Calculated properties

Calculations on the gas-phase dissociation RhCp(CO)(CNMe) → Rh(CO)(CNMe) + Cp (CNMe: methyl isocyanide) with ωB97M-V//ωB97X-D3(BJ) (remark: not checked against measurements) yield a dissociation energy at 0 K of 3.38 eV. With PBE0-D3(BJ)//ωB97X-D3(BJ), we obtain for the gas-phase dissociation Mo(C2Me2)(CO)4 → Mo(CO)4 + MeC≡CMe (C2Me2: 2-butyne) (remark: not checked against measurements) a dissociation energy at 0 K of 1.81 eV. With r2SCAN-D4//ωB97X-D3(BJ), we obtain for the gas-phase dissociation GaMe3(C2H4) → GaMe2(C2H4) + CH3 (remark: not checked against measurements) a dissociation energy at 0 K of 2.37 eV. Calculations on the gas-phase dissociation BCl2(OH) → BCl(OH) + Cl with r2SCAN-D4//ωB97X-D3(BJ) (remark: not checked against measurements) yield a dissociation energy at 0 K of 5.01 eV. Calculations on the reaction RuClBr2(g) → RuBr2(g) + Cl(g) with ωB97M-V//ωB97X-D3(BJ) (remark: not checked against measurements) yield a dissociation energy at 0 K of 2.39 eV. Calculations on the gas-phase dissociation MoO(Me-amd) → MoO + Me-amd (Me-amd: N,N'-dimethylacetamidinato) with B2GP-PLYP-D3(BJ)//ωB97X-D3(BJ) (remark: not checked against measurements) yield a dissociation energy at 0 K of 4.84 eV. With ωB97M-V//ωB97X-D3(BJ), we obtain for the gas-phase dissociation InH3(SMe2) → InH3 + Me2S (remark: not checked against measurements) a dissociation energy at 0 K of 0.64 eV. With B2GP-PLYP-D3(BJ)//ωB97X-D3(BJ), we obtain for the reaction SiF2ClBr(g) → SiF2Br(g) + Cl(g) (remark: not checked against measurements) a dissociation energy at 0 K of 4.77 eV. Calculations on the reaction CF3CHFCHF2(g) → CHF2CHCF3(g) + F(g) (parent molecule: 1,1,1,2,3,3-hexafluoropropane) with r2SCAN-D4//ωB97X-D3(BJ) (remark: not checked against measurements) yield a dissociation energy at 0 K of 4.50 eV. With B2GP-PLYP-D3(BJ)//ωB97X-D3(BJ), we obtain for the gas-phase dissociation HfCpCl2 → HfCl2 + Cp (remark: not checked against measurements; spin-contaminated) a dissociation energy at 0 K of 4.80 eV. Calculations on the gas-phase dissociation LuOF → LuF + O with PBE0-D3(BJ)//ωB97X-D3(BJ) (remark: not checked against measurements) yield a dissociation energy at 0 K of 5.09 eV. With CCSD(T)//ωB97X-D3(BJ), we obtain for the gas-phase dissociation HfMe4 → HfMe3 + CH3 (remark: not checked against measurements) a dissociation energy at 0 K of 3.50 eV. With B2GP-PLYP-D3(BJ)//ωB97X-D3(BJ), we obtain for the gas-phase dissociation Mo(iPrCp)2H2 → Mo(iPrCp)2H + H (remark: not checked against measurements) a dissociation energy at 0 K of 2.90 eV. With PBE0-D3(BJ)//ωB97X-D3(BJ), we obtain for the gas-phase dissociation Hdmamp → (CH3)2NCHC(CH3)2OH + H (parent molecule: 1-dimethylamino-2-methyl-2-propanol) (remark: not checked against measurements) a dissociation energy at 0 K of 3.73 eV. Calculations on the gas-phase dissociation ZnCl2(NHMe2) → ZnCl(NHMe2) + Cl with r2SCAN-D4//ωB97X-D3(BJ) (remark: not checked against measurements) yield a dissociation energy at 0 K of 4.63 eV. With PBE0-D3(BJ)//ωB97X-D3(BJ), we obtain for the gas-phase dissociation CoCp(OH2) → CoCp + H2O (remark: not checked against measurements) a dissociation energy at 0 K of 0.81 eV. With ωB97M-V//ωB97X-D3(BJ), we obtain for the gas-phase dissociation Si(nPr)(OMe) → Si(nPr) + OCH3 (remark: not checked against measurements) a dissociation energy at 0 K of 4.71 eV. Calculations on the gas-phase dissociation Mg(NHMe)2 → Mg(NHMe) + NHMe with B2GP-PLYP-D3(BJ)//ωB97X-D3(BJ) (remark: not checked against measurements) yield a dissociation energy at 0 K of 3.13 eV. With B2GP-PLYP-D3(BJ)//ωB97X-D3(BJ), we obtain for the gas-phase dissociation Rh(allyl)3 → Rh(allyl)2 + allyl (remark: not checked against measurements) a dissociation energy at 0 K of 2.47 eV. Calculations on the gas-phase dissociation BiMe2 → BiMe + CH3 with r2SCAN-D4//ωB97X-D3(BJ) (remark: not checked against measurements) yield a dissociation energy at 0 K of 1.61 eV. With PBE0-D3(BJ)//ωB97X-D3(BJ), we obtain for the dissociation of gaseous As(SiH3)2 into As(SiH3) and SiH3 (remark: not checked against measurements) a dissociation energy at 0 K of 2.66 eV. With ωB97M-V//ωB97X-D3(BJ), we obtain for the gas-phase dissociation MgI2 → MgI + I (remark: not checked against measurements) a dissociation energy at 0 K of 3.36 eV. With r2SCAN-D4//ωB97X-D3(BJ), we obtain for the gas-phase dissociation WOF4(OMe2) → WOF4 + Me2O (remark: not checked against measurements) a dissociation energy at 0 K of 0.88 eV. Calculations on the gas-phase dissociation SnBrI3 → SnBrI2 + I with PBE0-D3(BJ)//ωB97X-D3(BJ) (remark: not checked against measurements) yield a dissociation energy at 0 K of 2.28 eV.